Crystal  Space group  System  Method  Result
tetragonal CuGa4Y5  P4/mmm  (110) slab, d_slab = 4.9 Å  HISS  calculated E_gap 0.00 eV
CuCoCr4S8  F-43m  neutral Cu interstitial, 28-atom cell  rMS-RPBEl  mean density of states in a window of roughly ±0.4 eV centred on EF 0.263 states/eV per atom; spin polarization P close to the Fermi level 58.95 %; total spin magnetic moment of the cell 28.99 μB; largest atomic spin magnetic moment 3.041 μB